DFT results

## orthorhombic SnGe [Imm2], +0.5% biaxial strain parallel to (001)
GGA-PBE results
lattice constant a: 4.409 Å
lattice constant b: 13.18 Å
lattice constant c: 6.194 Å
density: 5.297 g/cm³
mean distance to the nearest neighbour: 2.602 Å
shortest distance from Sn to its first shell of neighbours: 2.692 Å

## orthorhombic ZrHf₃O₈ [Pmm2], +1% uniaxial deformation along [001], cell otherwise fixed
DFT-LDA results
mean distance to the nearest neighbour: 2.052 Å
shortest distance from Zr to its first shell of neighbours: 2.065 Å
longest distance from Zr to its first shell of neighbours: 2.353 Å